compound & system & functional & remark & result \\
\hline
(NH2 + H)/AlN(10-10) (one Al-NH2 bond per top Al, one N-H bond per top N) & C atom (bonded to 3 H and Al; C-Al 1.97 Å) of intact adsorbed AlMe3, adsorbate coverage of 1.08 per nm² & PBEsol ΔSCF on r2SCAN+rVV10 geometries & not checked against measurements & core-level C 1s binding-energy shift (relative to C bonded to 3 H and Al in gaseous AlMe3) -2.44 eV \\
a-InGaZnO4 at a low density of 5.24 g/cm³ & mean spectrum of 8 random O atoms, undefected host, quenched structure no. 8, broadening width 1 eV, energies corrected to reproduce the experimental peak in ZnO & r2SCAN with half a core hole & not checked against measurements; a learned potential made the glass & peak cross-section of the O K-edge absorption (the only peak) 1.02 Mb \\